First-principles data

Q: What does DFT (r2SCAN) give for La3AgSiSe7 in P63 (at 600 K)?
A: The lattice thermal conductivity along the a axis within a single 100 nm grain is 0.62 W/mK, the lattice thermal conductivity κ_L of an individual 100 nm crystallite along the b axis is 0.62 W/mK and the phonon thermal conductivity in the c direction inside one 100 nm grain is 0.90 W/mK.

Q: What does r2SCAN+U give for PdCr2O6 in No. 58 (at 600 K)?
A: The lattice thermal conductivity along the a axis within a single 100 nm grain is 5.3 W/mK, the lattice thermal conductivity κ_L of an individual 100 nm crystallite along the b axis is 11 W/mK and the phonon thermal conductivity in the c direction inside one 100 nm grain is 9.2 W/mK.

Task: estimate the DFT (r2SCAN) result for SrLaMgTaO6 in No. 7 (at 600 K).
Answer: lattice thermal conductivity along the a axis within a single 100 nm grain 1.8 W/mK, lattice thermal conductivity κ_L of an individual 100 nm crystallite along the b axis 1.6 W/mK and phonon thermal conductivity in the c direction inside one 100 nm grain 1.8 W/mK

Task: estimate the r2SCAN+rVV10 result for Ba2PtSe in R-3m (at 600 K).
Answer: lattice thermal conductivity along the a axis within a single 100 nm grain 1.2 W/mK, lattice thermal conductivity κ_L of an individual 100 nm crystallite along the b axis 1.2 W/mK and phonon thermal conductivity in the c direction inside one 100 nm grain 1.1 W/mK

Q: What does DFT (r2SCAN) give for Nd2SiO5 in P21/c (at 300 K)?
A: The lattice thermal conductivity along the a axis within a single 100 nm grain is 2.3 W/mK, the lattice thermal conductivity κ_L of an individual 100 nm crystallite along the b axis is 2.1 W/mK and the phonon thermal conductivity in the c direction inside one 100 nm grain is 2.8 W/mK.

Task: estimate the r2SCAN+rVV10 result for Ag3TaSe3S in No. 160 (at 300 K).
Answer: lattice thermal conductivity along the a axis within a single 100 nm grain 0.99 W/mK, lattice thermal conductivity κ_L of an individual 100 nm crystallite along the b axis 0.99 W/mK and phonon thermal conductivity in the c direction inside one 100 nm grain 1.1 W/mK

Task: estimate the DFT (r2SCAN) result for Ba3Ca2Si2N6 in C2/c (at 300 K).
Answer: lattice thermal conductivity along the a axis within a single 100 nm grain 2.1 W/mK, lattice thermal conductivity κ_L of an individual 100 nm crystallite along the b axis 1.7 W/mK and phonon thermal conductivity in the c direction inside one 100 nm grain 2.0 W/mK

Task: estimate the DFT (r2SCAN) result for BiGa2Al(BO3)4 in No. 5 (at 600 K).
Answer: lattice thermal conductivity along the a axis within a single 100 nm grain 3.0 W/mK, lattice thermal conductivity κ_L of an individual 100 nm crystallite along the b axis 3.1 W/mK and phonon thermal conductivity in the c direction inside one 100 nm grain 3.0 W/mK

Task: estimate the r2SCAN+rVV10 result for K3AcBi2S6 in No. 12 (at 300 K).
Answer: lattice thermal conductivity along the a axis within a single 100 nm grain 1.3 W/mK, lattice thermal conductivity κ_L of an individual 100 nm crystallite along the b axis 1.2 W/mK and phonon thermal conductivity in the c direction inside one 100 nm grain 0.73 W/mK

Q: What does r2SCAN+rVV10 give for Sr5Sn2P6 in No. 55 (at 300 K)?
A: The lattice thermal conductivity along the a axis within a single 100 nm grain is 1.5 W/mK, the lattice thermal conductivity κ_L of an individual 100 nm crystallite along the b axis is 1.5 W/mK and the phonon thermal conductivity in the c direction inside one 100 nm grain is 3.4 W/mK.

Task: estimate the r2SCAN+rVV10 result for ZrGeSe3S in Cmc21 (at 300 K).
Answer: lattice thermal conductivity along the a axis within a single 100 nm grain 10 W/mK, lattice thermal conductivity κ_L of an individual 100 nm crystallite along the b axis 0.57 W/mK and phonon thermal conductivity in the c direction inside one 100 nm grain 2.3 W/mK

Q: What does DFT (r2SCAN) give for CuInGeS4 in No. 82 (at 300 K)?
A: The lattice thermal conductivity along the a axis within a single 100 nm grain is 3.0 W/mK, the lattice thermal conductivity κ_L of an individual 100 nm crystallite along the b axis is 3.0 W/mK and the phonon thermal conductivity in the c direction inside one 100 nm grain is 4.7 W/mK.

Q: What does DFT (r2SCAN) give for Zr2TiPd4Sb4 in No. 121 (at 300 K)?
A: The lattice thermal conductivity along the a axis within a single 100 nm grain is 4.4 W/mK, the lattice thermal conductivity κ_L of an individual 100 nm crystallite along the b axis is 4.4 W/mK and the phonon thermal conductivity in the c direction inside one 100 nm grain is 3.5 W/mK.

Task: estimate the DFT (r2SCAN) result for Ba6Y2W3O18 in R-3m (at 300 K).
Answer: lattice thermal conductivity along the a axis within a single 100 nm grain 1.9 W/mK, lattice thermal conductivity κ_L of an individual 100 nm crystallite along the b axis 1.9 W/mK and phonon thermal conductivity in the c direction inside one 100 nm grain 1.2 W/mK

Q: What does r2SCAN+rVV10 give for CoPt3O8 in No. 166 (at 300 K)?
A: The lattice thermal conductivity along the a axis within a single 100 nm grain is 47 W/mK, the lattice thermal conductivity κ_L of an individual 100 nm crystallite along the b axis is 47 W/mK and the phonon thermal conductivity in the c direction inside one 100 nm grain is 2.1 W/mK.

Task: estimate the DFT (r2SCAN) result for DyTaO4 in No. 13 (at 300 K).
Answer: lattice thermal conductivity along the a axis within a single 100 nm grain 5.2 W/mK, lattice thermal conductivity κ_L of an individual 100 nm crystallite along the b axis 3.7 W/mK and phonon thermal conductivity in the c direction inside one 100 nm grain 5.4 W/mK